r2SCAN meta-GGA predicts that Al5PNAsSb2 [Cm, monoclinic] has a formation enthalpy of -0.4 eV atom⁻¹.

optB88-vdW gives Rb2WClI5 [I4mm, tetragonal] (remark: doubtful: it includes the strain energy of another functional's geometry) a formation enthalpy of -1.1 eV atom⁻¹.

GAM predicts that Ru3Rh4Co7 [P3m1, trigonal] (remark: doubtful: it includes the strain energy of another functional's geometry) has a formation enthalpy of 0.1 eV atom⁻¹.

SevenNet-l3i5 (machine-learned potential) predicts that Cs2MgCrH6 [P-3m1, trigonal] has a formation enthalpy of -0.2 eV atom⁻¹.

PET-OMat-S (machine-learned potential) predicts that ordered PbTe0.5Se0.5 [Pmmm, orthorhombic] has a formation enthalpy of -0.5 eV atom⁻¹.

DFT (PBEsol) gives TlInCdGeSe4 [I222] a formation enthalpy of -0.4 eV atom⁻¹.

DFT-LDA predicts that Bi2S2Se [Immm] (remark: doubtful: it includes the strain energy of another functional's geometry) has a formation enthalpy of -0.4 eV atom⁻¹.

HSE06 hybrid DFT gives Pt4Se3SO16 [Imm2, orthorhombic] a formation enthalpy of -0.5 eV atom⁻¹.

rSCAN predicts that SrAuSbTe3 [P2_1/m, monoclinic] (remark: doubtful: it includes the strain energy of another functional's geometry) has a formation enthalpy of -0.7 eV atom⁻¹.

r2SCAN+rVV10 gives Na3CoO2 [P42/mnm] (remark: doubtful: it includes the strain energy of another functional's geometry) a formation enthalpy of -1.3 eV atom⁻¹.

DFT (PBEsol) gives Ce2Co3IrB4C2 [C222, orthorhombic] a formation enthalpy of -0.5 eV atom⁻¹.

MACE-MPA-0 (machine-learned potential) gives MoNi8 [I4/mmm, tetragonal] a formation enthalpy of 0.0 eV atom⁻¹.